Formula  System  Functional  Remark  Result
bare (100) face of MgO  O atom (bonded to 2 H, and to Mg of the surface; donating an H bond to O) of intact adsorbed H2O, adsorbed at an areal density of 0.71/nm²  PBEsol ΔSCF on r²SCAN+rVV10 geometries  -  O 1s core-electron binding energy (CEBE) from the adsorbate-free substrate's vacuum level on a scale anchored to one measured line 537.83 eV; ΔBE(O 1s) vs. the substrate peak 3.79 eV
bare Si0.5Ge0.5(100), with buckled dimers (p(2×2))  O atom (in ClMoO2; bonded to Mo) of reacted MoO2Cl2 (split into ClMoO2 (on Ge and Si) and Cl (on Si)), coverage 0.82 per nm²  HSE06 ΔSCF on r²SCAN+rVV10 geometries  its lab check passed, but had no case like this; one random arrangement of the alloy; other products may be lower; less sure, as electrons probably drifted into a level that the hole pulls down  O 1s core-electron binding energy (CEBE) from the adsorbate-free substrate's vacuum level on a scale anchored to one measured line 535.79 eV
pristine (-111) facet of m-HfO2  surface O atom (bonded to H and 2 Hf; 0.1 Å above the adsorbate-free surface's top heavy atom) beside reacted acetic acid (split into C2H3O2 (on Hf) and H (on O)), adsorbed at an areal density of 0.76/nm²  r²SCAN ΔSCF on r²SCAN+rVV10 geometries  its lab check passed, but had no case like this; other products may be lower  O 1s core-electron binding energy (CEBE) from the adsorbate-free substrate's vacuum level on a scale anchored to one measured line 537.23 eV; ΔBE(O 1s) vs. the substrate peak 1.75 eV; initial-state contribution to the substrate-referenced oxygen 1s binding-energy shift 0.52 eV; relaxation contribution to the O 1s chemical shift with respect to the substrate peak 1.23 eV
dried amorphous SiO2, with strained, exposed Si and 1.4 free OH per nm²  O atom (in C2F3O2; bonded to C, and to Si of the surface) of reacted CF3COOH (split into C2F3O2 (on Si) and H (on O)), coverage 0.69 per nm²  PBEsol ΔSCF on r²SCAN+rVV10 geometries  its lab check passed, but had no case like this; one small patch, and a learned potential made the glass; the surface is metastable, as it has a lower form; other products may be lower  O 1s core-electron binding energy (CEBE) from the adsorbate-free substrate's vacuum level on a scale anchored to one measured line 539.76 eV; ΔBE(O 1s) vs. the substrate peak 1.59 eV
clean (111) surface of iridium  O atom (bonded to Ru, and to Ir of the surface; one of 3 alike) of intact adsorbed RuO4, adsorbed at an areal density of 0.98/nm²  r²SCAN ΔSCF on r²SCAN+rVV10 geometries  its lab check passed, but had no case like this; at best metastable, as a reacted form is lower  binding energy E_b of the oxygen 1s level with respect to the Fermi energy after calibration to one experimental line 529.02 eV
amorphous Al2O3 with a surface OH density of 7.2 nm⁻²  surface O atom (bonded to 3 Al, and to Ti of the adsorbate; 1.8 Å below the adsorbate-free surface's top heavy atom) beside intact adsorbed TiF4, adsorbed at an areal density of 0.90/nm²  PBEsol ΔSCF on r²SCAN+rVV10 geometries  its lab check passed, but had no case like this; one small patch, and a learned potential made the glass; the surface is metastable, as it has a lower form; partly dissociated, with a bond stretched by over 18%; a bond of the surface opens  O 1s core-electron binding energy (CEBE) from the adsorbate-free substrate's vacuum level on a scale anchored to one measured line 535.99 eV; ΔBE(O 1s) vs. the substrate peak -0.05 eV
clean surface of InGaZnO4 in the amorphous phase  surface O atom (bonded to 2 Ga, and to Si of the adsorbate; 0.2 Å below the adsorbate-free surface's top heavy atom) beside intact adsorbed Si(OEt)4, adsorbed at an areal density of 0.86/nm²  HSE06 ΔSCF on r²SCAN+rVV10 geometries  its lab check passed, but had no case like this; one small patch, and a learned potential made the glass; at best metastable, as a reacted form is lower  O 1s core-electron binding energy (CEBE) from the adsorbate-free substrate's vacuum level on a scale anchored to one measured line 537.06 eV; ΔBE(O 1s) vs. the substrate peak 1.02 eV
(110) surface of molybdenum with a 2×1 superstructure of oxygen in threefold hollows at half-monolayer coverage  O atom (in CO; bonded to C) of reacted W(CO)6 (split into C5O5W (on Mo and O) and CO (on Mo)), adsorbed at an areal density of 0.89/nm²  PBEsol ΔSCF on r²SCAN+rVV10 geometries  its lab check passed, but had no case like this; other products may be lower  binding energy E_b of the oxygen 1s level with respect to the Fermi energy after calibration to one experimental line 531.31 eV
clean (111) surface of copper  O atom (bonded to C and Hf; one of 2 alike) of intact adsorbed Hf(OMe)4, adsorbed at an areal density of 1.14/nm²  RPBE ΔSCF on r²SCAN+rVV10 geometries  its lab check passed, but had no case like this; the hole is probably overscreened in this small cell; a charge-transfer final state, so the main line may lie higher  binding energy E_b of the oxygen 1s level with respect to the Fermi energy after calibration to one experimental line 531.28 eV
hydroxyl-covered anatase TiO2(001) with a terminal OH density of 4.7 × 10¹⁴ cm⁻²  surface O atom (bonded to Mo of the adsorbate; 3.0 Å above the adsorbate-free surface's top heavy atom) beside reacted MoF6 (split into F5MoO (with O from the slab, on Ti) and F (on Ti)), adsorbed at an areal density of 0.78/nm²  PBEsol ΔSCF on r²SCAN+rVV10 geometries  its lab check passed, but had no case like this; the real surface's full reconstruction is left out; other products may be lower; less sure, as electrons probably drifted into a level that the hole pulls down  O 1s core-electron binding energy (CEBE) from the adsorbate-free substrate's vacuum level on a scale anchored to one measured line 538.41 eV; ΔBE(O 1s) vs. the substrate peak 2.73 eV
hydroxylated monoclinic ZrO2(-111), with 4.5 bridging OH per nm²  surface O atom (bonded to O and 3 Zr; 1.1 Å below the adsorbate-free surface's top heavy atom) beside reacted F2 (split into 2 × F (on Zr)), coverage 0.75 per nm²  r²SCAN ΔSCF on r²SCAN+rVV10 geometries  its lab check passed, but had no case like this; other products may be lower; less sure, as electrons probably drifted into a level that the hole pulls down  O 1s core-electron binding energy (CEBE) from the adsorbate-free substrate's vacuum level on a scale anchored to one measured line 537.71 eV; ΔBE(O 1s) vs. the substrate peak 3.05 eV; relaxation contribution to the O 1s chemical shift with respect to the substrate peak 0.68 eV
Pt/a-SiO2/Pt junction with (111)-oriented electrodes  O atom (bonded to 2 Si at 1.61 to 1.62 Å with an angle of 169°; 4.9 Å into the amorphous SiO2 from the electrode's outer plane) in a stack  LAK ΔSCF on r²SCAN geometries  atoms' shifts narrowly missed their lab check; one small model of the interface; the stack has a lower, rebuilt form; the oxide's binding energies are probably too high  binding energy of the oxygen 1s core level from the Fermi energy, calibrated using one experimental line 532.46 eV
(2×1)-reconstructed Si(100) surface with one Si–OH and one Si–H per dimer, all Si–OH on the same side of the row  O atom (in Cl2MoO2; bonded to Mo, and to Si of the surface) of reacted MoO2Cl2 (inserted into a surface Si-Si bond), adsorbed at an areal density of 0.85/nm²  r²SCAN ΔSCF on r²SCAN+rVV10 geometries  its lab check passed, but had no case like this; other products may be lower; less sure, as electrons probably drifted into a level that the hole pulls down  O 1s core-electron binding energy (CEBE) from the adsorbate-free substrate's vacuum level on a scale anchored to one measured line 535.60 eV
clean (0001) surface of ruthenium  O atom (bonded to C, and to Ru of the surface; one of 3 alike) of intact adsorbed tricarbonyl(2,3-dimethylbutadiene)ruthenium, adsorbed at an areal density of 0.99/nm²  PBEsol ΔSCF on r²SCAN+rVV10 geometries  its lab check passed, but had no case like this; at best metastable, as a reacted form is lower  binding energy E_b of the oxygen 1s level with respect to the Fermi energy after calibration to one experimental line 531.06 eV
clean NiSi(010) (Pnma setting, b the shortest axis)  O atom (bonded to 2 Si of the surface) of reacted NO (split into N (on Ni and Si) and O (on Si)), adsorbed at an areal density of 0.89/nm²  r²SCAN ΔSCF on r²SCAN+rVV10 geometries  its lab check passed, but had no case like this; the thin slab distorts; the surface is metastable, as it has a lower form; other products may be lower  binding energy E_b of the oxygen 1s level with respect to the Fermi energy after calibration to one experimental line 530.42 eV
a-HfO2 between two TiN(001) contacts  O atom (bonded to 3 Hf at 2.06 to 2.07 Å; 4.1 Å into the amorphous HfO2 from the electrode's outer plane) in a stack  LAK ΔSCF on r²SCAN geometries  atoms' shifts narrowly missed their lab check; one small model of the interface; the stack has a lower, rebuilt form; the oxide's binding energies are probably too high  binding energy of the oxygen 1s core level from the Fermi energy, calibrated using one experimental line 531.35 eV